With TPSS, we obtain for Nb2SC MAX phase in P63/mmc a N(E) within ~0.4 eV of EF of 0.430 states/eV per atom.
With HSE06@PBE, we obtain for lanthanum oxyfluoride in F-43m, cubic a theoretical minimum direct energy gap of 7.231 eV.